Q: What does harmonic transition-state theory on r²SCAN+rVV10//rev-vdW-DF2 give for the elementary step N₂H₄* → NH₂NH* + H* on Cl-covered Mo(110) with 5.3 preadsorbed Cl atoms per nm² (1.12 nm² surface supercell) (remark: the same calculation in rev-vdW-DF2 missed its lab check on clean surfaces' barriers; the layer rearranges into a higher form than its reference, and a lower one may exist)?
A: The lg(k_fwd/s⁻¹) at 200 °C is 7.1, the lg(k_fwd/s⁻¹) at 300 °C is 8.2, the lg(k_fwd/s⁻¹) at 400 °C is 8.9 and the log10 of the reverse rate constant in s⁻¹ at 300 °C, per site at unit coverages is -0.6.

Task: estimate the harmonic transition-state theory on RPBE//rev-vdW-DF2 result for the reaction Ir(CH₂CHCH₂)₂* + O* → Ir(CH₂CHCH₂)(CH₂CCH₂)* + OH* on the Ir(111) surface.
Answer: log10 of the forward reaction rate per site in s⁻¹ at unit coverages and 200 °C 1.0, log10 of the forward reaction rate per site in s⁻¹ at unit coverages and 300 °C 3.1, log10 of the forward reaction rate per site in s⁻¹ at unit coverages and 400 °C 4.6 and log10 of the reverse rate constant in s⁻¹ at 300 °C, per site at unit coverages 2.4

Task: estimate the harmonic transition-state theory on rev-vdW-DF2 result for the reaction Rh(hfac)(CO)2* → Rh(CO)2* + hfac* on Rh(111) precovered with 15.9 Zn per nm² (1.57 nm² cell, hfac: hexafluoroacetylacetonate) (remark: this method missed its lab check on clean surfaces' barriers; may be too fast, as any rise to the separated fragments isn't counted).
Answer: lg(k_fwd/s⁻¹) at 200 °C 9.6, lg(k_fwd/s⁻¹) at 300 °C 10.4, lg(k_fwd/s⁻¹) at 400 °C 10.9 and log10 of the reactive sticking probability at 300 °C -0.4

Task: estimate the harmonic transition-state theory on RPBE//rev-vdW-DF2 result for the reaction Mo(N(CH3)2)4* → Mo(CH3NCH2)(N(CH3)2)3* + H* on Si-terminated tetragonal MoSi2(112) precovered with 3.6 N(CH3)2 per nm² (1.65 nm² surface supercell) (remark: may be too fast, as any rise to the separated fragments isn't counted; the reactant is unbound in this method, so this means little).
Answer: lg(k_fwd/s⁻¹) at 200 °C -7.0, lg(k_fwd/s⁻¹) at 300 °C -3.6 and lg(k_fwd/s⁻¹) at 400 °C -1.1

Q: What does harmonic transition-state theory on optB88-vdW//rev-vdW-DF2 give for cyclo[CCHCHCHCH]* -> cyclo[CCCHCHCH]* + H* on Al-terminated Ni₂Al₃(101̄1) (remark: the same calculation in rev-vdW-DF2 missed its lab check on barriers; the barrier may be far too high, as the path may not begin at the reactant's lowest pose)?
A: The lg(k_fwd/s⁻¹) at 200 °C is -0.2, the lg(k_fwd/s⁻¹) at 300 °C is 2.1, the lg(k_fwd/s⁻¹) at 400 °C is 3.7 and the log10 of the reverse rate constant in s⁻¹ at 300 °C, per site at unit coverages is -2.5.

Task: estimate the harmonic transition-state theory on optB88-vdW//rev-vdW-DF2 result for the elementary step *Ti(CH₃)Cl₃ → *Ti(CH₂)Cl₃ + *H on Si-terminated C54-TiSi₂(111) in the presence of 8.8 preadsorbed CH₃ per nm² (1.36 nm² surface supercell) (remark: the same calculation in rev-vdW-DF2 missed its lab check on clean surfaces' barriers; the surface itself rearranges; an adsorbed state may be short-lived; it may split as it lands; the layer rearranges into a higher form than its reference, and a lower one may exist; may include a further rebuilding of the surface; may be too fast, as any rise to the separated fragments isn't counted).
Answer: lg(k_fwd/s⁻¹) at 200 °C -13.3, lg(k_fwd/s⁻¹) at 300 °C -9.2 and lg(k_fwd/s⁻¹) at 400 °C -6.2

Q: What does harmonic transition-state theory on RPBE//rev-vdW-DF2 give for CH₃CH₂CH₂C* → CH₃CH₂CHC* + H*, Al/Cu-terminated η2-CuAl(001), axes b < c < a?
A: The lg(k_fwd/s⁻¹) at 200 °C is 2.3, the lg(k_fwd/s⁻¹) at 300 °C is 4.2, the lg(k_fwd/s⁻¹) at 400 °C is 5.5 and the log10 of the reverse rate constant in s⁻¹ at 300 °C, per site at unit coverages is 8.4.

Task: estimate the harmonic transition-state theory on optB88-vdW//rev-vdW-DF2 result for (CH₃)₂NNH₂(ads) → CH₃N(CH₂)NH₂(ads) + H(ads) on Ru(0001) at a CO precoverage of 9.8 nm⁻² (1.02 nm² surface supercell) (remark: the same calculation in rev-vdW-DF2 missed its lab check on clean surfaces' barriers; the layer rearranges into a higher form than its reference, and a lower one may exist; may be too fast, as any rise to the separated fragments isn't counted).
Answer: lg(k_fwd/s⁻¹) at 200 °C 5.9, lg(k_fwd/s⁻¹) at 300 °C 7.1 and lg(k_fwd/s⁻¹) at 400 °C 8.0

Task: estimate the harmonic transition-state theory on r²SCAN+rVV10//rev-vdW-DF2 result for the reaction cyclo[CCHCHCHCH]* → CHCHCHCHC* on Si-terminated Mo5Si3(110) (remark: the same calculation in rev-vdW-DF2 missed its lab check on barriers).
Answer: lg(k_fwd/s⁻¹) at 200 °C 1.3, lg(k_fwd/s⁻¹) at 300 °C 3.3, lg(k_fwd/s⁻¹) at 400 °C 4.7 and log₁₀ of the backward rate constant k_b (s⁻¹) at 300 °C 3.8

Task: estimate the harmonic transition-state theory on r²SCAN+rVV10//rev-vdW-DF2 result for the reaction Cu(CH3NC(CH2)NCH3)* → Cu* + CH3NC(CH2)NCH3* on Al/Cu-terminated θ-CuAl2(101) (remark: the same calculation in rev-vdW-DF2 missed its lab check on barriers; the saddle has no imaginary mode on a rigid slab).
Answer: lg(k_fwd/s⁻¹) at 200 °C 8.8, lg(k_fwd/s⁻¹) at 300 °C 9.6, lg(k_fwd/s⁻¹) at 400 °C 10.1 and log10 of the reverse rate constant in s⁻¹ at 300 °C, per site at unit coverages 9.3

Task: estimate the harmonic transition-state theory on RPBE//rev-vdW-DF2 result for the elementary step Al(CH₃)₃* + * → Al(CH₃)₂* + CH₃* on Pt(111) (remark: a bond is so stretched that an adsorbate may be little more than its pieces; a reactant or product has no intact minimum; further bonds break past the saddle).
Answer: lg(k_fwd/s⁻¹) at 200 °C 12.1, lg(k_fwd/s⁻¹) at 300 °C 12.2 and lg(k_fwd/s⁻¹) at 400 °C 12.2

Q: What does harmonic transition-state theory on RPBE//rev-vdW-DF2 give for breakdown of Hf(NH)I₄ already adsorbed on Hf/N-terminated HfN(100) into HfI₄* and NH* (remark: the saddle has no imaginary mode on a rigid slab)?
A: The lg(k_fwd/s⁻¹) at 200 °C is -9.8, the lg(k_fwd/s⁻¹) at 300 °C is -6.0, the lg(k_fwd/s⁻¹) at 400 °C is -3.3 and the log10 of the reverse rate constant in s⁻¹ at 300 °C, per site at unit coverages is 1.6.

Task: estimate the harmonic transition-state theory on optB88-vdW//rev-vdW-DF2 result for the reaction Ni(tmeda)Cl2* → Ni(CH3N(CH3)CH2CHN(CH3)CH3)Cl2* + H* on Al-terminated NiAl(100) (tmeda: tetramethylethylenediamine) (remark: the same calculation in rev-vdW-DF2 missed its lab check on barriers; the barrier may be far too high, as the path may not begin at the reactant's lowest pose; it probably has a faster way to split).
Answer: lg(k_fwd/s⁻¹) at 200 °C 0.9, lg(k_fwd/s⁻¹) at 300 °C 3.4, lg(k_fwd/s⁻¹) at 400 °C 5.1, log10 of the reverse rate constant in s⁻¹ at 300 °C, per site at unit coverages -1.3 and log10 of the reactive sticking probability at 300 °C 0.0

Task: estimate the harmonic transition-state theory on RPBE//rev-vdW-DF2 result for the reaction Al(CH3)2Cl* → Al(CH3)Cl* + CH3* on Al-terminated RuAl(100) precovered with 11.2 CO per nm² (1.07 nm² cell) (remark: the layer rearranges into a higher form than its reference, and a lower one may exist; the barrier may be far too high, as the top wasn't joined to the reactant; no saddle, as the path falls straight to the products; may be too fast, as any rise to the separated fragments isn't counted; the reactant is unbound in this method, so this means little).
Answer: lg(k_fwd/s⁻¹) at 200 °C -55.7, lg(k_fwd/s⁻¹) at 300 °C -44.4 and lg(k_fwd/s⁻¹) at 400 °C -36.4

Task: estimate the harmonic transition-state theory on RPBE//rev-vdW-DF2 result for the reaction TaI5* + Si* → TaI4* + SiI* on Si-terminated TaSi2(10-12) precovered with 11.8 Si per nm² (1.53 nm² cell) (remark: an adsorbed state may be short-lived; the surface itself rearranges; the barrier may be too high, as the path starts above the reactants' lowest state; may be too fast, as any rise to the separated fragments isn't counted).
Answer: log10 of the forward reaction rate per site in s⁻¹ at unit coverages and 200 °C 5.3, log10 of the forward reaction rate per site in s⁻¹ at unit coverages and 300 °C 6.6 and log10 of the forward reaction rate per site in s⁻¹ at unit coverages and 400 °C 7.5

Q: What does harmonic transition-state theory on optB88-vdW//rev-vdW-DF2 give for the reaction Al(CH3)2F* → Al(CH3)F* + CH3* on Al-terminated D023-ZrAl3(110) (remark: the same calculation in rev-vdW-DF2 missed its lab check on barriers)?
A: The lg(k_fwd/s⁻¹) at 200 °C is 12.7, the lg(k_fwd/s⁻¹) at 300 °C is 12.7, the lg(k_fwd/s⁻¹) at 400 °C is 12.7, the log10 of the reverse rate constant in s⁻¹ at 300 °C, per site at unit coverages is 11.1 and the log10 of the reactive sticking probability at 300 °C is 0.0.